Calculated properties

* amorphous HfO2 with 6.7 OH per nm², reaction [C5H7O2]* + MoCl5 → Cl* + [C5H7O2]MoCl4* at a full inhibitor layer of acetylacetone (enol) (bound by Hacac + OH* → C5H7O2* + H2O; 3.3 per nm²), less one molecule per cell,, 1.19 nm² cell, gas at 10 Pa: transition-state theory on HSE06-D3(BJ)//r²SCAN+rVV10 (remark: not checked against measurements; its electronic state is in doubt; one patch of a glass that a learned potential made; with estimated vibrations) log10 of the rate constant from the adsorbed state in s⁻¹ at 400 °C 5.8
* amorphous Si3N4 with surface densities of 4.3 NH2 and 4.3 NH per nm², reaction RuO4 → RuO4* (in which the surface's Si-N bond parts) at a full inhibitor layer of trichloro(propyl)silane (bound by Si(nPr)Cl3 + H* → SiC3H7Cl2* + HCl; 2.6 per nm²), less one molecule per cell,, surface cell area 1.16 nm², p = 10 Pa: transition-state theory on HSE06-D3(BJ)//r²SCAN+rVV10 (remark: not checked against measurements; a structure isn't fully relaxed; from a constrained structure, not a true saddle; its edge-sharing tetrahedra may be unusually reactive; its electronic state is in doubt; one patch of a glass that a learned potential made; the slab has a lower form; with estimated vibrations) log10 of the rate constant from the adsorbed state in s⁻¹ at 250 °C -23.8
* amorphous SiO2 with 4.1 OH per nm², reaction O-H* + Ru(acac)2(CO)2 → O-Ru(acac)(CO)2* + Hacac (Ru(acac)2(CO)2 = bis(acetylacetonato)dicarbonylruthenium) at a full inhibitor layer of (dimethylamino)trimethylsilane (bound by SiMe3(NMe2) + H* → SiC3H9* + C2H7N; 2.8 per nm²), 1.45 nm² cell, gas at 10 Pa: transition-state theory on HSE06-D3(BJ)//r²SCAN+rVV10 (remark: not checked against measurements; from a constrained structure, not a true saddle; one patch of a glass that a learned potential made; the slab has a lower form; with estimated vibrations) log10 of the rate constant from the adsorbed state in s⁻¹ at 250 °C -29.8
* clean tungsten (110) surface, reaction Hf(NMe2)4 → Hf(NMe2)3* + NMe2* (Hf(NMe2)4 = tetrakis(dimethylamido)hafnium) at a full inhibitor layer of isopropanol (bound by iPrOH → C3H7O* + ½ H2; 4.0 per nm²), surface cell area 1.48 nm², p = 10 Pa: transition-state theory on optB88-vdW//r²SCAN+rVV10 (remark: not checked against measurements; from a constrained structure, not a true saddle; with estimated vibrations) log10 of the rate constant from the adsorbed state in s⁻¹ at 250 °C -15.5
* 0.50 ML O/Mo(110) in the (2×1) phase (3-fold hollow sites), reaction aniline → C6H6N* + H* (by C-H scission, with the H going to the surface's O), surface cell area 1.12 nm², p = 10 Pa: transition-state theory on optB88-vdW//r²SCAN+rVV10 (remark: r2SCAN+rVV10 missed its lab check on sticking probabilities; with estimated vibrations) log10 of the rate constant from the adsorbed state in s⁻¹ at 250 °C 2.5
* amorphous Al2O3 with 7.2 OH per nm², reaction phenol → OPh* + H* (by O-H scission), 1.11 nm² cell, gas at 10 Pa: transition-state theory on HSE06-D3(BJ)//r²SCAN+rVV10 (remark: r2SCAN+rVV10 missed its lab check on sticking probabilities; a lower path may exist; includes a surface proton's move; one patch of a glass that a learned potential made; the slab has a lower form; with estimated vibrations) log10 of the rate constant from the adsorbed state in s⁻¹ at 250 °C 4.6
* clean (100) surface of TiN, reaction MoO2Cl2 → MoO2Cl* + Cl* at a full inhibitor layer of butylphosphonic acid (bound by BuPO3H2 → PC4H10O3* + ½ H2; 5.6 per nm²), less one molecule per cell,, surface cell area 1.78 nm², p = 10 Pa: transition-state theory on optB88-vdW//r²SCAN+rVV10 (remark: not checked against measurements; the adsorbed precursor is ionized, so this holds only at about one per cell; with estimated vibrations) log10 of the rate constant from the adsorbed state in s⁻¹ at 400 °C 2.4
* hydroxylated monoclinic ZrO2(-111), with 4.5 bridging OH per nm², reaction O-H* + HfCl4 → O-HfCl3* + HCl at a full inhibitor layer of butylphosphonic acid (bound by BuPO3H2 + OH* → PC4H10O3* + H2O; 4.5 per nm²), less one molecule per cell,, 1.33 nm² cell, gas at 10 Pa: transition-state theory on HSE06-D3(BJ)//r²SCAN+rVV10 (remark: not checked against measurements; from a constrained structure, not a true saddle; the reference layer relaxed to a lower form; the true top may be higher; with estimated vibrations) log10 of the rate constant from the adsorbed state in s⁻¹ at 250 °C 5.8
* clean ruthenium (0001) surface, reaction [S]* + HfCl4 → Cl* + [S]HfCl3* at a full inhibitor layer of benzenethiol (bound by PhSH → C6H5* + S* + ½ H2; 1.9 per nm²), surface cell area 1.57 nm², p = 10 Pa: transition-state theory on rev-vdW-DF2//r²SCAN+rVV10 (remark: not checked against measurements; an unconfirmed saddle; with estimated vibrations) log10 of the rate constant from the adsorbed state in s⁻¹ at 250 °C 8.7
* amorphous TiO2 with 4.1 OH/nm², reaction TiCl4 → TiCl3* + Cl*, surface cell area 1.46 nm², p = 10 Pa: transition-state theory on rev-vdW-DF2//r²SCAN+rVV10 (remark: this method missed its lab check on sticking probabilities; one patch of a glass that a learned potential made; the adsorbed molecule has a nearly broken bond; with estimated vibrations) log10 of the rate constant from the adsorbed state in s⁻¹ at 250 °C 8.7